Computed values

We ran DFT-r2SCAN on the metal with the most spin at an O vacancy holding one H (charge 0; with one electron trapped on metals) in a-InGaZnO4 at a low density of 5.53 g/cm³ (remark: not checked against measurements; a learned potential made the glass; this method's Ga and In couplings were 30 to 70% too small in two measured radicals; the isotropic part lacks core polarization; such forms are almost never the stable ones; most sites may ionize in a larger cell; some sites aren't minima in HSE06) and found that its isotropic ¹¹⁵In hyperfine coupling (mean over 21 sites where that is In) is 4765 MHz, its isotropic ¹¹⁵In hyperfine coupling (lowest of 21 sites where that is In) is 2484 MHz, its isotropic ¹¹⁵In hyperfine coupling (highest of 21 sites where that is In) is 8593 MHz, its scatter (1σ) of the isotropic ¹¹⁵In hyperfine coupling (over 21 sites where that is In) is 1565 MHz and its isotropic ¹¹⁵In hyperfine coupling (mean over the 8 sites where it's bonded to 4 O) is 4424 MHz.

When an In atom (neighbours O at 2.06, 2.13, 2.17, 2.22 and 2.24 Å; H at 2.27 Å; nearest metal Ga at 3.18 Å; 2.27 Å from the defect) at an O vacancy holding one H (charge 0; as H on metal; the missing O was bonded to 3 Ga; nearest metals Ga at 1.6 Å, Ga at 1.9 Å, Ga at 2.3 Å, In at 3.3 Å and In at 3.7 Å) in amorphous In-Ga oxide (In:Ga = 1:2) is calculated with LAK on r2SCAN geometries (remark: not checked against measurements; a learned potential made the glass; it may ionize in a larger cell; the isotropic part lacks core polarization; this form is never the stable one in HSE06), the isotropic ¹¹⁵In hyperfine coupling is 167 MHz, the principal ¹¹⁵In hyperfine value (smallest in size) is 156 MHz, the principal ¹¹⁵In hyperfine value (middle in size) is 157 MHz and the principal ¹¹⁵In hyperfine value (largest in size) is 188 MHz.

We ran LAK on r2SCAN geometries on an In atom (neighbours O at 2.08, 2.21, 2.23, 2.24, 2.25 and 2.25 Å; nearest metal Zn at 3.08 Å; 5.99 Å from the defect) at an O vacancy holding one H (charge 0; as H on metal; the missing O was bonded to 1 In, 1 Ga and 2 Zn; nearest metals Ga at 1.9 Å, Zn at 2.0 Å, Zn at 2.3 Å, In at 2.8 Å and Ga at 3.6 Å) in amorphous oxide with a metal composition of In:Ga:Zn = 1:3:6 (remark: not checked against measurements; a learned potential made the glass; it may ionize in a larger cell; the isotropic part lacks core polarization; this form is never the stable one in HSE06) and found that its isotropic ¹¹⁵In hyperfine coupling is 41.4 MHz, its principal ¹¹⁵In hyperfine value (smallest in size) is 41.1 MHz, its principal ¹¹⁵In hyperfine value (middle in size) is 41.3 MHz and its principal ¹¹⁵In hyperfine value (largest in size) is 41.8 MHz.